Computed values

Within r²SCAN, monoclinic ordered Ga0.5Al0.5Sb (C2/m) is found to have a lowest ω_opt(Γ) (< 0 if imaginary) of 36.18 cm⁻¹.
TiTaCo3Al3 (Pmm2) (at 1.5 GPa) was studied in PBEsol, where its N(E) within ~0.2 eV of EF equals 0.919 states/eV per atom.
TiTaCSi (R3m) was studied in LAK (remark: doubtful: it includes the strain energy of another functional's geometry), where its formation enthalpy equals -0.52 eV per atom.
Within PET-OMAD-S (machine-learned potential), monoclinic ordered In0.5Ga0.5TlSe2 (P2/m) (under biaxial strain of +1.5% in the (001) plane) is found to have a volume per atom of 25.6 Å³/atom.
Within PET-OMat-S (machine-learned potential), tetragonal platinum digermanide (I4/mmm) is found to have a formation enthalpy of -0.01 eV per atom.
Within PBE, tetragonal Cs2CuInBr6 (I4/mmm) (under biaxial strain of +1.5% in the (110) plane) is found to have an out-of-plane strain ε⊥ for the (110) orientation of -1.004 %.
Measurements on unstrained Na2MoO4 (Fd-3m) find an optical gap of 4.57 eV (absorption edge from [F(R)hv]^2 plot, UV-Vis diffuse reflectance). Within HSE06@PBE, Na2MoO4 (Fd-3m) (-1% biaxial strain in the (001) plane) is found to have a calculated minimum direct energy gap of 6.362 eV.
orthorhombic ordered Mg0.8Zn0.2O (Immm) was studied in SevenNet-l3i5+D3(BJ) (machine-learned potential), where its volume per atom equals 9.4 Å³/atom.
In the lab, Cu (Fm-3m) shows a bulk modulus of 140 GPa (fcc). copper was studied in optB86b-vdW, where its B0 equals 149 GPa.
Within MACE-MPA-0+D3(BJ) (machine-learned potential), orthorhombic CdBe4STe4 (Imm2) is found to have a Hill shear modulus of 32.74 GPa and a VRH Young's modulus of 83.93 GPa.
Within PBEsol, tetragonal Co3Ni3PdZn (P4mm) (under biaxial strain of -0.5% in the (110) plane) is found to have a volume per atom of 11.2 Å³/atom.
Measurements on GaInO3 (β-Ga2O3 type, C2/m) find a band gap of 3.3 eV (approximate). Within HSE06, monoclinic GaInO3 (Cm) is found to have a calculated minimum direct energy gap of 2.776 eV.
Within r²SCAN, tetragonal CaPbTi2O6 (P4/mmm) is found to have a calculated minimum direct energy gap of 1.939 eV.
A nanosheet of Hf2TiSe3Te3 was studied in r²SCAN, where its calculated energy band gap equals 0.00 eV.
Within PBEsol, monoclinic PdPtGeSi (Pm) (under biaxial strain of +1% in the (001) plane) is found to have a lattice constant a of 5.746 angstrom, a unit-cell parameter b of 3.600 angstrom, a lattice parameter c of 6.009 angstrom, a ρ of 10.75 g/cm³, a mean NN distance of 2.465 angstrom and a minimum first-shell coordination distance d_min of Si of 2.411 angstrom.
Within r²SCAN, tetragonal Ba2YCu3O8 (P4/mmm) is found to have a lattice constant a of 3.886 angstrom, a lattice parameter c of 11.43 angstrom, a ρ of 6.563 g/cm³, a mean NN distance of 2.106 angstrom, a minimum first-shell coordination distance d_min of Ba of 2.747 angstrom and a longest Ba–neighbour distance in the first coordination sphere of 2.748 angstrom.
Within PBE, rhombohedral nickel gallate (R3m) (+1.5% [0001] uniaxial strain) is found to have a ⟨ε⊥⟩ of -0.385 %.
AlSiGeTaO8 (I-4m2) (+1% biaxial strain in the (001) plane) was studied in HSE06@PBE, where its calculated minimum direct energy gap equals 5.907 eV.
Experiment gives C (diamond, Fd-3m) a Poisson's ratio of 0.068 (from Voigt-averaged single-crystal constants), a Knoop hardness of 7000 kgf/mm² (natural), a longitudinal speed of sound of 18 km/s (293 K) and a transverse speed of sound of 12.3 km/s (derived from measured elastic constants). Within LDA, lonsdaleite (C) (P63/mmc) is found to have a second-order elastic constant C33 of 1384 GPa, a second-order elastic constant C44 of 481.9 GPa, a Poisson's ratio νH in the Hill approximation of 0.072, a HV (empirical estimate) of 83.81 GPa, a longitudinal sound velocity vl (polycrystalline) of 18.28 km s⁻¹ and a transverse elastic wave velocity in the polycrystal of 12.41 km s⁻¹.
L12 PdPt3 ([110], [001] shear strain component = +1.2%) was studied in PBEsol, where its calculated energy band gap equals 0.00 eV.
Within PBE, Na3OI (Pm-3m) (+2.4% biaxial strain in the (001) plane, other dimensions held) is found to have a static k value of 9.2.
tetragonal ordered ZrSn0.5Ge0.5O4 (I-42m) was studied in HSE06, where its calculated energy band gap equals 3.85 eV.
tetragonal rubidium niobate (P4mm) (at the lattice parameters of KNbO3) was studied in HSE06, where its calculated minimum direct energy gap equals 3.615 eV.
orthorhombic SrScSn2Si2 (Amm2) was studied in PBEsol, where its volume per atom equals 22.7 Å³/atom.
Within vdW-DF-C09, Ti5AlSiC3 (R3m) is found to have a calculated energy band gap of 0.00 eV.
FeSbAs (Pmn21) (+0.5% biaxial strain in the (001) plane) was studied in PBE, where its lowest ω_opt(Γ) (< 0 if imaginary) equals 89.70 cm⁻¹.
SiC (P63/mmc) was studied in r2SCAN+rVV10, where its lowest ω_opt(Γ) (< 0 if imaginary) equals 27.12 cm⁻¹.
monoclinic LuScTa2O8 (Cm) was studied in r²SCAN (remark: doubtful: it includes the strain energy of another functional's geometry), where its formation enthalpy equals -3.38 eV per atom.
GePbCSn (Pmm2) was studied in PET-OMat-S (machine-learned potential), where its Hill shear modulus equals 18.53 GPa, its VRH Young's modulus equals 49.55 GPa, its Poisson's ratio νH in the Hill approximation equals 0.337, its longitudinal sound velocity vl (polycrystalline) equals 3.291 km s⁻¹, its transverse elastic wave velocity in the polycrystal equals 1.631 km s⁻¹ and its ΘD (elastic) equals 187.7 K.
monoclinic In2GeSiO7 (C2/m) (ordered C2/m structure with 0% unlike-atom pairs) was studied in revPBE, where its formation enthalpy equals -1.77 eV per atom.
Within LDA, orthorhombic ordered Ta0.5Nb0.5P (Imm2) (under biaxial strain of +0.5% in the (010) plane) is found to have a longest Nb–neighbour distance in the first coordination sphere of 2.516 angstrom and an out-of-plane strain ε⊥ for the (010) orientation of -0.407 %.
cubic potassium niobate was studied in PBEsol, where its calculated minimum direct energy gap equals 2.154 eV.